Calculated properties

RPBE//r2SCAN+rVV10 predicts that the reaction PH3(g) + Cl* → PH2* + HCl(g) (exchange with a surface group; the two bonds swap partners) at a surface Si atom on Cl-covered Si(110) (1.25 nm² cell) (remark: not checked against measurements; includes the strain of a crowded layer) has an adsorption energy before reaction, E(adsorbed) − E(separated) of 0.08 eV, an energy change on going from the separated reactants to the separated products of 0.67 eV, an energy change from separated reactants to products still adsorbed on the surface of 0.69 eV and an E<sub>des</sub> of the gaseous product of -0.02 eV.
rev-vdW-DF2 predicts that CH<sub>3</sub>NH<sub>2</sub>* on Mo(110) has a shortest N–Mo bond length between adsorbate and surface of 2.30 Å, an intra-adsorbate C–H bond length of 1.10 Å, an intra-adsorbate C–N bond length of 1.48 Å and an intra-adsorbate N–H bond length of 1.03 Å.
r2SCAN+rVV10 predicts that wurtzite AlN with Mg on 16.7% of the cation sites and Hf on 16.7% of the cation sites (stress-free, one quasi-random Al32Mg8Hf8N48 cell) has a basal-plane static dielectric constant at fixed strain of 8.90 and a static k value along c at fixed strain of 11.94.
r2SCAN on HSE06 geometries predicts that Cl on C's site next to a vacancy of C in 4H-SiC (space group P63mc) (4H polytype, charge +2, spin 1/2, on the quasi-cubic site of C and the quasi-cubic site of C, about C1 symmetry, nucleus: Cl with 3 Si at 2.23 to 2.29 Å, part of the defect, 3.59 Å from the atom with the most spin) has an eQV_zz/h for ³⁵Cl of 21.1 MHz and a net unpaired spin inside the atomic Voronoi polyhedron of -0.004 electrons.
LAK + Boltzmann transport with a constant relaxation time gives Nb<sub>4</sub>NiSi (space group P4/mcc) (r2SCAN structure) (remark: the same calculation in r2SCAN missed its lab check on Hall coefficients for a constant mean free path; so anisotropic that a polycrystal's value can lie far from the mean) a low-field ordinary Hall constant at 295 K for a field applied along the a direction (positive if hole-like) of 2.90 ×10⁻¹⁰ m³/C, an ordinary Hall coefficient R<sub>0</sub> in the low-field limit (T = 295 K, H ∥ c, negative for electrons) of 0.152 ×10⁻¹⁰ m³/C and an ordinary ⟨R<sub>H</sub>⟩ (295 K, B → 0, orientation average) of 1.99 ×10⁻¹⁰ m³/C.
r2SCAN+rVV10 with HSE06 band edges gives Ge<sub>Sb</sub> in AlSb (with the pure elements as reservoirs) (remark: not checked against measurements) a defect formation energy E^f for a mid-gap Fermi level of 0.57 eV and a most stable charge state with the Fermi level at midgap of -1 e.
HSE06 hybrid DFT predicts that a vacant O site near the interface of orthorhombic-phase Hf<sub>0.5</sub>Zr<sub>0.5</sub>O<sub>2</sub>(100) on amorphous SiO<sub>2</sub> (0.3 Å into the orthorhombic Hf0.5Zr0.5O2 from interface 1, at a site bonded to 1 Hf + 1 Si + 1 Zr, Fermi level at the VBM of orthorhombic Hf0.5Zr0.5O2, against O2 molecules) (remark: one site in one model; not checked against measurements) has a defect formation energy in charge state +2 of -2.27 eV, a defect formation energy in charge state +1 of 2.37 eV, a defect formation energy in charge state 0 of 5.44 eV, a defect formation energy in charge state -1 of 10.47 eV and a defect formation energy in charge state -2 of 15.52 eV.
r2SCAN meta-GGA gives monoclinic P21/c Hf<sub>0.5</sub>Zr<sub>0.5</sub>O<sub>2</sub> doped with 6.25% Ge on the cation sites (clamped to the polar phase's (001) plane at -3% biaxial strain, in its own lowest orientation, one quasi-random Hf15Zr15Ge2O64 cell) (remark: not checked against measurements) a total energy relative to the ferroelectric orthorhombic (Pca2_1) film of -55.5 meV per formula unit.
DFT-LDA gives perovskite CaTiO3 with 3 Hf for Ti in 8 formula units (one quasi-random cell, stress-free, space group P1, pseudocubic axes a ≤ b ≤ c, single domain at 0 K and fixed strain) (remark: the same calculation in r2SCAN+rVV10 missed its lab check; the cell is polar, so this may be a frozen ferroelectric's response; r2SCAN+rVV10 overestimates undoped CaTiO3's permittivity) a smallest principal component of the static permittivity tensor of 47.6, a second-largest principal static dielectric constant of 76.1 and an ε<sub>static</sub> (largest eigenvalue) of 104.
r2SCAN ΔSCF on r2SCAN+rVV10 geometries predicts that a surface Mg atom (bonded to 3 O, and to F of the adsorbate; 0.6 Å above the adsorbate-free surface's top heavy atom) beside reacted F2 (split into 2 × F (on Mg)) on bare, unpassivated (100) MgO (coverage 0.71 per nm²) (remark: its lab check passed, but had no case like this; other products may be lower) has a Mg 2p3/2 BE shift from the substrate signal of 1.23 eV, an initial-state component of the Mg 2p3/2 binding energy shift with respect to the substrate line of 0.74 eV and a final-state contribution to the Mg 2p3/2 core-level shift relative to the substrate peak of 0.49 eV.
HSE06 hybrid DFT gives near-interface oxygen vacancy in a-SiO<sub>2</sub>/a-InGaZnO<sub>4</sub>, structural model 2 (0.5 Å into the amorphous SiO2 from interface 2, at a site bonded to 1 Si + 2 Zn) (remark: one site in one model) a M<sub>tot</sub> (spin) for charge state +1 of 1 μ_B, a shortest Zn-Zn distance across the vacancy in charge state +1 of 3.48 Å and a Hirshfeld spin moment of the Si atom carrying the most spin, charge state +1 of 0.55 μ_B.
LAK on r2SCAN geometries predicts that an O atom (bonded to 1 In, 1 Ga and 2 Zn; 2.90 Å from the defect) at interstitial H (charge -1; as a hydroxyl; nearest metals Zn at 2.3 Å, Zn at 2.5 Å, In at 2.8 Å, In at 2.8 Å and Zn at 2.9 Å) in amorphous 3:1:2 indium-gallium-zinc oxide (remark: such values missed their lab check; a learned potential made the glass; it may ionize in a larger cell; metals trap two of the electrons, and in HSE06 such forms are almost never as stable as charge +1) has a ¹⁷O quadrupole coupling constant (C_Q) of -3.35 MHz.
r2SCAN + one-dimensional multiphonon theory with HSE06 coupling gives Se<sub>N</sub> in β-Si<sub>3</sub>N<sub>4</sub> (space group P6<sub>3</sub>/m) (on the N site with 3 Si neighbours at a mean 1.73 Å, net spin 0 μB at charge +1 and 1 μB at charge 0, in a metastable form at charge +1) (remark: one charge is never the lowest (negative U); one vibration describes it poorly; from an extrapolated curve; near or past the s-wave limit, so it only shows fast capture; such values missed their lab check badly, and real capture can be far faster) a σ<sub>n</sub>(T = 300 K) for direct multiphonon capture of an electron at a defect of charge +1 of 2.6e-13 cm².
r2SCAN+rVV10 predicts that the reaction O-H* + GaEt3 → O-GaEt2* + C2H6 (first ligand exchange) on hydroxylated β-Ga<sub>2</sub>O<sub>3</sub>(010) with 5.8 terminal and 5.8 bridging OH/nm² (1.37 nm² cell) has a ΔE<sub>ZPE</sub> of the intrinsic activation barrier (adsorbed state → TS) of -0.09 eV, a ΔE<sub>ZPE</sub> of the TS with respect to the separated reactants of -0.08 eV, a zero-point energy correction to the adsorption energy before reaction of 0.02 eV and a zero-point energy correction to the reaction energy from the separated reactants to the separated products of 0.00 eV.
harmonic transition-state theory on RPBE//rev-vdW-DF2 predicts that the reaction CCCC* → 2 C2* on Al-terminated γ-TiAl(110) has a log₁₀ of the forward rate constant k<sub>f</sub> (s⁻¹) at 200 °C of 4.3, a log₁₀ of the forward rate constant k<sub>f</sub> (s⁻¹) at 300 °C of 5.9, a log₁₀ of the forward rate constant k<sub>f</sub> (s⁻¹) at 400 °C of 7.1 and a log10 of the backward rate constant in site⁻¹ s⁻¹ at 300 °C and unit coverages of 6.9.
ωB97X-D3(BJ) predicts that gaseous Al(SiCl2F)F2 has a μ<sub>tot</sub> of 0.28 D.
DD-r2SCAN gives Mg<sub>Al</sub> in AlN (in its lowest form at each charge) (remark: not checked against measurements) an Ω<sub>rel</sub> at q = 0 of 5.4 Å³, a formation energy sensitivity to equibiaxial tensile strain in the (001) plane for the defect with charge 0, ∂E<sub>form</sub>/∂ε of -182 meV/% and a strain derivative of the defect formation energy under uniaxial tension along [100], charge state 0 of -65 meV/%.
PBEsol (partly with r2SCAN force constants) + T-matrix and Boltzmann transport gives Hf on Ge's site in diamond-cubic Ge (space group Fd-3m) (neutral, Hf relaxed off the site, like an interstitial beside a vacancy) (remark: the same calculation in r2SCAN missed its lab check; rough, as its electronic state depends on the k-points; the host's gap nearly or wholly closes in this functional; rough, as an atom is too loosely held to be harmonic; sensitive to a small gap between the defect's levels) a critical defect density n<sub>c</sub> for a 10% loss of lattice thermal conductivity (LTC) at 300 K of 7.6e+17 cm⁻³ and a critical defect density n<sub>c</sub> for a 50% loss of lattice thermal conductivity (LTC) at 300 K of 1.6e+19 cm⁻³.
r2SCAN+rVV10 gives the band of the bend of OH bonded to Si (mixed with the antisymmetric Si-O stretch of OH bonded to Si; motion of the slab's own bonds; the lower in wavenumber of 2 such; 5 modes per cell) on α-quartz SiO2(0001) with 9.7 geminal silanols per nm² (1.4 nm² cell) (remark: such values missed their lab check in r2SCAN+rVV10) a ν̃_harm of the band's lowest-wavenumber component of 999 cm^-1 and a maximum harmonic wavenumber among the band's modes of 1016 cm^-1.
PBEsol on r2SCAN+rVV10 geometries gives Zr substituting for Hf at the 180° domain wall on (100) in ferroelectric orthorhombic (Pca2_1) Hf<sub>0.5</sub>Zr<sub>0.5</sub>O<sub>2</sub> (with the tetragonal pattern reversed and the polar layers in register, cations ordered in planes that alternate along c, charge 0, defect at (0, 0, 0) of the non-polar parent's cell, one defect per 51 Å² of wall, wall moving with oxygen crossing the cation plane) (remark: not checked against measurements) an energy barrier for the domain wall to step through the defect in the easier direction of 0.072 eV, a harder-direction activation barrier for a domain-wall step across the defect of 0.088 eV, an overall migration barrier of the domain wall past the defect in the easier direction of 0.143 eV, an overall barrier to wall passage through the defect, higher-barrier direction of 0.148 eV and an activation energy for motion of an equal area of pristine domain wall of 0.116 eV.
PBEsol + Boltzmann transport with a constant mean free path gives La3In4Ge (space group I4/mcm) (r2SCAN structure) (remark: the same calculation in r2SCAN missed its lab check; the mean Hall coefficient's sign depends on the scattering that is assumed) a low-field ordinary Hall constant at 295 K for a field applied along the a direction (positive if hole-like) of -2.06 ×10⁻¹⁰ m³/C, an ordinary Hall coefficient R<sub>0</sub> in the low-field limit (T = 295 K, H ∥ c, negative for electrons) of 7.24 ×10⁻¹⁰ m³/C and an ordinary ⟨R<sub>H</sub>⟩ (295 K, B → 0, orientation average) of 1.04 ×10⁻¹⁰ m³/C.
harmonic transition-state theory on r2SCAN+rVV10//rev-vdW-DF2 predicts that the reaction Ta(NH3)Br2* → Ta(NH3)Br* + Br* on N-terminated ε-TaN(10-11) (remark: the same calculation in rev-vdW-DF2 missed its lab check on barriers) has a log₁₀ of the forward rate constant k<sub>f</sub> (s⁻¹) at 200 °C of 11.6, a log₁₀ of the forward rate constant k<sub>f</sub> (s⁻¹) at 300 °C of 11.8, a log₁₀ of the forward rate constant k<sub>f</sub> (s⁻¹) at 400 °C of 11.9 and a log10 of the backward rate constant in site⁻¹ s⁻¹ at 300 °C and unit coverages of 8.3.
B2GP-PLYP-D3(BJ)//ωB97X-D3(BJ) predicts that the dissociative attachment of a free electron to MoH(CO) (gas phase, products Mo(CO)⁻ and H) (remark: not checked against measurements; a ground state's spin is unsure) has a reaction threshold energy from thermochemistry at 0 K of 2.03 eV.
r2SCAN-D4/SMD//B3LYP-D4 gives the aqueous oxidation of the Si-Si bond of SiH(OH)-SiH2 in the ring SiH(OH)(SiH2)3 (a cluster model of amorphous silicon) by peracetic acid (3 further explicit waters, etchant at 1 mol/L, multistep oxidation) (remark: this method missed its lab check; the change with temperature is unreliable) a log10(k<sub>Eyring</sub>/s⁻¹) per bond at 80 °C with 1 mol/L etchant of 4.4.
r2SCAN + Boltzmann transport with a constant mean free path gives MoSi2-type Hf<sub>2</sub>Cu (r2SCAN structure) (remark: not checked against measurements) a transverse orbital magnetoresistance Δρ/ρ at Bλ = 100 T nm (averaged over three axes) of 2.1 %, a transverse orbital magnetoresistance Δρ/ρ at Bλ = 1000 T nm (averaged over three axes) of 51 %, an ordinary (orbital) longitudinal magnetoresistance averaged over three axes at a field–mean-free-path product of 100 T nm of 1.1 % and an ordinary (orbital) longitudinal magnetoresistance averaged over three axes at a field–mean-free-path product of 1000 T nm of 18 %.
DFT-LDA gives Pca2_1 HfO<sub>2</sub>:Si with 3.12% Si on the cation sublattice and 1.56% uncompensated O vacancies on the O sublattice (stress-free, one quasi-random Hf31SiO63 cell, uniform polarization reversal with oxygen crossing the cation planes, through Pbcm) (remark: not checked against measurements) a ferroelectric switching energy barrier of 165.3 meV per formula unit, a ΔE between final and initial polarization states, E<sub>final</sub> − E<sub>initial</sub>, with dopants kept on their original sites of 10.1 meV per formula unit and a spontaneous polarization P<sub>s</sub> (half the switched charge along c) of 72.2 μC/cm2.
rev-vdW-DF2 gives AlH2Cp adsorbed on Al-terminated θ-CuAl2(001) (remark: this method missed its lab check on binding energies) a harmonic-oscillator adsorption free energy at 10 Pa, 200 °C of -0.41 eV, a harmonic-oscillator adsorption free energy at 10 Pa, 300 °C of -0.14 eV and a harmonic-oscillator adsorption free energy at 10 Pa, 400 °C of 0.12 eV.
r2SCAN meta-GGA predicts that an O atom (bonded to 1 In and 3 Ga; to 3 Ga without the defect; 3.13 Å from the defect) at interstitial H (charge -1; as a hydroxyl; nearest metals Ga at 2.5 Å, Ga at 2.6 Å, Ga at 2.6 Å, In at 2.9 Å and In at 2.9 Å) in amorphous 2:3:1 indium-gallium-zinc oxide (remark: not checked against measurements; a learned potential made the glass; it may ionize in a larger cell; metals trap two of the electrons, and in HSE06 such forms are almost never as stable as charge +1; without the cell's charged background, about 0.2 eV higher per unit of positive charge; with the core hole its sign may differ) has an initial-state O 1s binding energy relative to the average for oxygen in the defect-free film of 0.24 eV and a defect-induced initial-state shift in the O 1s binding energy of the same atom of -0.16 eV.
RPBE on rescaled r2SCAN geometries predicts that Ni<sub>2</sub>Si (space group Pnma) has a DOS_bulk(E<sub>F</sub>) of 0.561 states/(eV atom).
HSE06 on r2SCAN geometries gives an In atom (bonded to 6 O; to 5 O without the defect; 3.09 Å from the defect) at interstitial H (charge -1; as a hydroxyl; nearest metals Ga at 2.4 Å, In at 2.4 Å, Zn at 2.6 Å, In at 2.8 Å and In at 3.1 Å) in amorphous 10:1:1 indium-gallium-zinc oxide (remark: such values missed their lab check, which had only other elements; a learned potential made the glass; metals trap two of the electrons, and in HSE06 such forms are almost never as stable as charge +1; includes a lasting rearrangement of the glass) an indium-115 quadrupolar coupling C_Q of -184 MHz.
TASK gives V2B3 (space group Cmcm) (remark: not checked against measurements) a ρλ along the a axis at constant λ of 10.3 ×10⁻¹⁶ Ω m², a resistivity–mean free path product for transport along b, constant-λ approximation of 13.0 ×10⁻¹⁶ Ω m², a resistivity–mean free path product for transport along c, constant-λ approximation of 8.24 ×10⁻¹⁶ Ω m² and a direction-averaged ρ₀λ product (constant mean free path approximation) of 10.1 ×10⁻¹⁶ Ω m².
r2SCAN + T-matrix and Boltzmann transport predicts that P<sub>In</sub> in InN (charge +2, no free-carrier scattering, averaged over directions) (remark: this method missed its lab check on dopants that give free carriers; the defect's scattering is probably a little low) has a lattice thermal conductivity at 300 K for a defect concentration of 1 × 10¹⁷ cm⁻³ of 117 W/m·K, a κ<sub>lat</sub>(300 K) at a defect concentration of 1×10¹⁸ cm⁻³ of 115 W/m·K, a phononic thermal conductivity at 300 K with 1 × 10¹⁹ defects per cubic centimetre of 96.4 W/m·K, a κ<sub>L</sub> at 300 K with 1 × 10²⁰ defects/cm³ of 55.1 W/m·K and a κ<sub>ph</sub> (T = 300 K, n<sub>def</sub> = 1 × 10²¹ cm⁻³) of 21.8 W/m·K.